DFT results

Crystal & Space group & Functional & B0 [GPa] \\
\hline
Ni2Ag2Cu3Al3 intermetallic & Cm, #8 & PET-OMat-S (machine-learned potential) & 113 \\
VAu7 intermetallic & I4/mmm, #139 & SevenNet-l3i5 (machine-learned potential) & 135 \\